At the scalar-relativistic CCSD(T) level, the isolated neutral Li–Ca diatomic system (lowest-energy state found, zero impact parameter, as a function of c.m. collision energy) (remark: not checked against measurements) shows a closest-approach distance at 1 eV of 2.318 Å, a closest-approach distance at 3 eV of 1.809 Å, a closest-approach distance at 10 eV of 1.280 Å, a closest-approach distance at 30 eV of 0.964 Å, a closest-approach distance at 100 eV of 0.644 Å and a closest-approach distance at 300 eV of 0.4198 Å.
At the scalar-relativistic ωB97M-V level, the isolated neutral Co–Au diatomic system (lowest-energy state found, zero impact parameter, as a function of c.m. collision energy) (remark: not checked against measurements) shows a closest-approach distance at 1 eV of 1.893 Å, a closest-approach distance at 3 eV of 1.794 Å, a closest-approach distance at 10 eV of 1.604 Å, a closest-approach distance at 30 eV of 1.375 Å, a closest-approach distance at 100 eV of 1.105 Å and a closest-approach distance at 300 eV of 0.873 Å.
According to scalar-relativistic ωB97M-V, an isolated pair of neutral Se and Mo atoms (lowest electronic state found, head-on collision, by centre-of-mass energy) (remark: not checked against measurements) has a closest-approach distance at 1000 eV of 0.626 Å and a closest-approach distance at 3000 eV of 0.4515 Å.
At the scalar-relativistic Hartree-Fock level, an isolated pair of neutral As and Ru atoms (lowest electronic state found, head-on collision, by centre-of-mass energy) (remark: not checked against measurements) shows a closest-approach distance at 3000 eV of 0.4535 Å.
According to scalar-relativistic PBE0, the isolated neutral H–Pb diatomic system (lowest-energy state found, zero impact parameter, as a function of c.m. collision energy) (remark: not checked against measurements) has a closest-approach distance at 300 eV of 0.3871 Å, a closest-approach distance at 1000 eV of 0.2305 Å and a closest-approach distance at 3000 eV of 0.1341 Å.
According to scalar-relativistic CCSD(T), the isolated neutral F–Rh diatomic system (lowest-energy state found, zero impact parameter, as a function of c.m. collision energy) (remark: not checked against measurements) has a closest-approach distance at 1000 eV of 0.4648 Å and a closest-approach distance at 3000 eV of 0.3035 Å.
At the scalar-relativistic CCSD(T) level, the isolated neutral He–Bi diatomic system (lowest-energy state found, zero impact parameter, as a function of c.m. collision energy) (remark: not checked against measurements; lacks spin-orbit coupling, which matters here) shows a closest-approach distance at 1 eV of 2.166 Å, a closest-approach distance at 3 eV of 1.677 Å, a closest-approach distance at 10 eV of 1.273 Å, a closest-approach distance at 30 eV of 0.997 Å and a closest-approach distance at 100 eV of 0.721 Å.
According to scalar-relativistic ωB97M-V, the isolated neutral V–La diatomic system (lowest-energy state found, zero impact parameter, as a function of c.m. collision energy) (remark: not checked against measurements) has a closest-approach distance at 1 eV of 1.820 Å, a closest-approach distance at 3 eV of 1.723 Å, a closest-approach distance at 10 eV of 1.557 Å, a closest-approach distance at 30 eV of 1.352 Å, a closest-approach distance at 100 eV of 1.090 Å and a closest-approach distance at 300 eV of 0.856 Å.
At the scalar-relativistic PBE0 level, an isolated pair of neutral O and Hg atoms (lowest electronic state found, head-on collision, by centre-of-mass energy) (remark: not checked against measurements) shows a closest-approach distance at 1000 eV of 0.4981 Å and a closest-approach distance at 3000 eV of 0.336 Å.
According to scalar-relativistic ωB97M-V, the isolated neutral Ar–Rh diatomic system (lowest-energy state found, zero impact parameter, as a function of c.m. collision energy) (remark: not checked against measurements) has a closest-approach distance at 1 eV of 1.983 Å, a closest-approach distance at 3 eV of 1.806 Å, a closest-approach distance at 10 eV of 1.566 Å, a closest-approach distance at 30 eV of 1.307 Å, a closest-approach distance at 100 eV of 1.026 Å and a closest-approach distance at 300 eV of 0.801 Å.
At the scalar-relativistic LDA level, the isolated neutral P–Cu diatomic system (lowest-energy state found, zero impact parameter, as a function of c.m. collision energy) (remark: not checked against measurements) shows a closest-approach distance at 1 eV of 1.540 Å, a closest-approach distance at 3 eV of 1.472 Å, a closest-approach distance at 10 eV of 1.322 Å, a closest-approach distance at 30 eV of 1.121 Å, a closest-approach distance at 100 eV of 0.879 Å and a closest-approach distance at 300 eV of 0.683 Å.
At the scalar-relativistic LDA level, the isolated neutral P–Mo diatomic system (lowest-energy state found, zero impact parameter, as a function of c.m. collision energy) (remark: not checked against measurements) shows a closest-approach distance at 1 eV of 1.618 Å, a closest-approach distance at 3 eV of 1.565 Å, a closest-approach distance at 10 eV of 1.443 Å, a closest-approach distance at 30 eV of 1.258 Å, a closest-approach distance at 100 eV of 1.008 Å and a closest-approach distance at 300 eV of 0.770 Å.
At the scalar-relativistic r²SCAN level, an isolated pair of neutral H and Sn atoms (lowest electronic state found, head-on collision, by centre-of-mass energy) (remark: not checked against measurements) shows a closest-approach distance at 1000 eV of 0.2016 Å and a closest-approach distance at 3000 eV of 0.1079 Å.
According to scalar-relativistic MP2, the isolated neutral F–Pb diatomic system (lowest-energy state found, zero impact parameter, as a function of c.m. collision energy) (remark: not checked against measurements; lacks spin-orbit coupling, which matters here) has a closest-approach distance at 1 eV of 1.543 Å, a closest-approach distance at 3 eV of 1.494 Å, a closest-approach distance at 10 eV of 1.379 Å, a closest-approach distance at 30 eV of 1.213 Å and a closest-approach distance at 100 eV of 0.977 Å.
At the scalar-relativistic Hartree-Fock level, the isolated neutral Be–Ba diatomic system (lowest-energy state found, zero impact parameter, as a function of c.m. collision energy) (remark: not checked against measurements) shows a closest-approach distance at 1 eV of 2.478 Å, a closest-approach distance at 3 eV of 1.970 Å, a closest-approach distance at 10 eV of 1.526 Å, a closest-approach distance at 30 eV of 1.206 Å, a closest-approach distance at 100 eV of 0.869 Å and a closest-approach distance at 300 eV of 0.609 Å.
According to scalar-relativistic PBE0, an isolated pair of neutral Au and Tl atoms (lowest electronic state found, head-on collision, by centre-of-mass energy) (remark: not checked against measurements; lacks spin-orbit coupling, which matters here) has a closest-approach distance at 1 eV of 2.054 Å, a closest-approach distance at 3 eV of 1.971 Å, a closest-approach distance at 10 eV of 1.805 Å, a closest-approach distance at 30 eV of 1.593 Å and a closest-approach distance at 100 eV of 1.317 Å.
According to scalar-relativistic MP2, the isolated neutral Ni–Hf diatomic system (lowest-energy state found, zero impact parameter, as a function of c.m. collision energy) (remark: not checked against measurements; lacks spin-orbit coupling, which matters here; far from CCSD(T), as second order isn't enough) has a closest-approach distance at 30 eV of 1.253 Å.
At the scalar-relativistic MP2 level, the isolated neutral Si–Te diatomic system (lowest-energy state found, zero impact parameter, as a function of c.m. collision energy) (remark: not checked against measurements) shows a closest-approach distance at 1000 eV of 0.558 Å and a closest-approach distance at 3000 eV of 0.3752 Å.
At the scalar-relativistic ωB97M-V level, the isolated neutral Cu–Hg diatomic system (lowest-energy state found, zero impact parameter, as a function of c.m. collision energy) (remark: not checked against measurements) shows a closest-approach distance at 1 eV of 2.052 Å, a closest-approach distance at 3 eV of 1.887 Å, a closest-approach distance at 10 eV of 1.654 Å, a closest-approach distance at 30 eV of 1.415 Å, a closest-approach distance at 100 eV of 1.143 Å and a closest-approach distance at 300 eV of 0.897 Å.
According to scalar-relativistic PBE0, the isolated neutral Mg–Sb diatomic system (lowest-energy state found, zero impact parameter, as a function of c.m. collision energy) (remark: not checked against measurements; the basis may hold a barely bound electron too tightly) has a closest-approach distance at 3000 eV of 0.3547 Å.
At the scalar-relativistic r²SCAN level, the isolated neutral Cu–Lu diatomic system (lowest-energy state found, zero impact parameter, as a function of c.m. collision energy) (remark: not checked against measurements) shows a closest-approach distance at 1 eV of 1.845 Å, a closest-approach distance at 3 eV of 1.733 Å, a closest-approach distance at 10 eV of 1.528 Å, a closest-approach distance at 30 eV of 1.309 Å, a closest-approach distance at 100 eV of 1.065 Å and a closest-approach distance at 300 eV of 0.850 Å.
According to scalar-relativistic r²SCAN, an isolated pair of neutral C and Cs atoms (lowest electronic state found, head-on collision, by centre-of-mass energy) (remark: not checked against measurements) has a closest-approach distance at 1000 eV of 0.4405 Å and a closest-approach distance at 3000 eV of 0.2785 Å.
At the scalar-relativistic PBE0 level, the isolated neutral Si–Mn diatomic system (lowest-energy state found, zero impact parameter, as a function of c.m. collision energy) (remark: not checked against measurements) shows a closest-approach distance at 1 eV of 1.722 Å, a closest-approach distance at 3 eV of 1.609 Å, a closest-approach distance at 10 eV of 1.393 Å, a closest-approach distance at 30 eV of 1.153 Å, a closest-approach distance at 100 eV of 0.898 Å and a closest-approach distance at 300 eV of 0.674 Å.
According to scalar-relativistic ωB97M-V, the isolated neutral Zn–Nb diatomic system (lowest-energy state found, zero impact parameter, as a function of c.m. collision energy) (remark: not checked against measurements) has a closest-approach distance at 1000 eV of 0.608 Å and a closest-approach distance at 3000 eV of 0.430 Å.
According to scalar-relativistic CCSD(T), an isolated pair of neutral In and Tl atoms (lowest electronic state found, head-on collision, by centre-of-mass energy) (remark: not checked against measurements) has a closest-approach distance at 300 eV of 1.029 Å.
At the scalar-relativistic ωB97M-V level, the isolated neutral W–Ir diatomic system (lowest-energy state found, zero impact parameter, as a function of c.m. collision energy) (remark: not checked against measurements) shows a closest-approach distance at 300 eV of 0.990 Å, a closest-approach distance at 1000 eV of 0.765 Å and a closest-approach distance at 3000 eV of 0.582 Å.
According to scalar-relativistic LDA, the isolated neutral Cu–Ru diatomic system (lowest-energy state found, zero impact parameter, as a function of c.m. collision energy) (remark: not checked against measurements) has a closest-approach distance at 1 eV of 1.708 Å, a closest-approach distance at 3 eV of 1.635 Å, a closest-approach distance at 10 eV of 1.473 Å, a closest-approach distance at 30 eV of 1.273 Å, a closest-approach distance at 100 eV of 1.035 Å and a closest-approach distance at 300 eV of 0.815 Å.
According to scalar-relativistic r²SCAN, the isolated neutral Sr–Sn diatomic system (lowest-energy state found, zero impact parameter, as a function of c.m. collision energy) (remark: not checked against measurements) has a closest-approach distance at 1000 eV of 0.692 Å and a closest-approach distance at 3000 eV of 0.4862 Å.
At the scalar-relativistic r²SCAN level, an isolated pair of neutral Be and Al atoms (lowest electronic state found, head-on collision, by centre-of-mass energy) (remark: not checked against measurements) shows a closest-approach distance at 1 eV of 1.710 Å, a closest-approach distance at 3 eV of 1.533 Å, a closest-approach distance at 10 eV of 1.244 Å, a closest-approach distance at 30 eV of 0.905 Å, a closest-approach distance at 100 eV of 0.614 Å and a closest-approach distance at 300 eV of 0.415 Å.
At the scalar-relativistic ωB97M-V level, an isolated pair of neutral Si and Ar atoms (lowest electronic state found, head-on collision, by centre-of-mass energy) (remark: not checked against measurements) shows a closest-approach distance at 1000 eV of 0.4273 Å and a closest-approach distance at 3000 eV of 0.262 Å.
At the scalar-relativistic Hartree-Fock level, the isolated neutral N–Bi diatomic system (lowest-energy state found, zero impact parameter, as a function of c.m. collision energy) (remark: not checked against measurements; lacks spin-orbit coupling, which matters here) shows a closest-approach distance at 1 eV of 1.825 Å, a closest-approach distance at 3 eV of 1.657 Å, a closest-approach distance at 10 eV of 1.443 Å, a closest-approach distance at 30 eV of 1.224 Å, a closest-approach distance at 100 eV of 0.954 Å and a closest-approach distance at 300 eV of 0.714 Å.
At the scalar-relativistic r²SCAN level, the isolated neutral S–Nb diatomic system (lowest-energy state found, zero impact parameter, as a function of c.m. collision energy) (remark: not checked against measurements) shows a closest-approach distance at 1000 eV of 0.535 Å and a closest-approach distance at 3000 eV of 0.3637 Å.